orthorhombic Ni$_{3}$Pd$_{3}$PtFe (Pmm2, orthorhombic)
functional: r2SCAN
density of states N(E) averaged over approximately E$_{F}$ ± 0.2 eV: 0.952 states/eV per atom
spin polarization near the Fermi level: -66.89 %
largest atomic spin magnetic moment: 3.335 Bohr magnetons

tetragonal RuNb$_{7}$ (I4/mmm, tetragonal)
functional: r2SCAN
density of states N(E) averaged over approximately E$_{F}$ ± 0.2 eV: 0.799 states/eV per atom
polycrystalline shear modulus in the Voigt-Reuss-Hill approximation: 60.86 GPa
modulus of elasticity (Hill average): 165.3 GPa
second-order elastic constant C$_{11}$: 274.5 GPa
second-order elastic constant C$_{12}$: 178.9 GPa
second-order elastic constant C$_{13}$: 135.4 GPa

hexagonal SnCu$_{2}$Zr (P6$_{3}$/mmc, hexagonal), ε$_{biax}$ = -3.6% in the (0001) plane
functional: PBEsol
density of states N(E) averaged over approximately E$_{F}$ ± 0.2 eV: 0.181 states/eV per atom
ΔE vs. the undeformed cell: 39.70 meV/atom
half-trace of the in-plane stress tensor (compression negative): -10.91 GPa

Sc2PSb (P63/mmc), on the lattice of Sc2PBi
functional: r2SCAN
density of states N(E) averaged over approximately E$_{F}$ ± 0.2 eV: 0.289 states/eV per atom
polycrystalline shear modulus in the Voigt-Reuss-Hill approximation: 47.71 GPa
modulus of elasticity (Hill average): 118.2 GPa
second-order elastic constant C$_{11}$: 121.2 GPa
second-order elastic constant C$_{12}$: 41.74 GPa
second-order elastic constant C$_{13}$: 54.15 GPa

cubic Pt$_{6}$Sc$_{2}$B (Fm-3m, cubic)
functional: HSE12s
density of states N(E) averaged over approximately E$_{F}$ ± 0.2 eV: 0.538 states/eV per atom

trigonal Cu$_{2}$SrGeSb$_{2}$ (P-3m1, trigonal), ε$_{biax}$ = +2% in the (0001) plane
functional: r2SCAN
density of states N(E) averaged over approximately E$_{F}$ ± 0.2 eV: 0.117 states/eV per atom
ΔE vs. the undeformed cell: 5.988 meV/atom
half-trace of the in-plane stress tensor (compression negative): 2.095 GPa

hexagonal MoVP$_{2}$ (P6$_{3}$/mmc, hexagonal)
functional: AM05+SOC
density of states N(E) averaged over approximately E$_{F}$ ± 0.2 eV: 0.540 states/eV per atom

monoclinic Ni$_{2}$Pt$_{3}$Fe$_{2}$ (Cm, monoclinic), ε$_{biax}$ = -3% in the (010) plane
functional: PBEsol
density of states N(E) averaged over approximately E$_{F}$ ± 0.2 eV: 1.024 states/eV per atom
spin polarization near the Fermi level: -42.54 %
largest atomic spin magnetic moment: 2.858 Bohr magnetons
ΔE vs. the undeformed cell: 31.40 meV/atom
half-trace of the in-plane stress tensor (compression negative): -12.32 GPa